Task: estimate the LDA on r2SCAN+rVV10 geometries result for a freestanding rutile-type TiO2 (P42/mnm) nanosheet with (001) faces and a thickness of 10 cation layers (clean surface) (remark: not checked against measurements; these methods wrongly put other TiO2 phases below rutile).
Answer: total energy referenced to the bulk rutile structure (space group P42/mnm) 416.6 meV per cation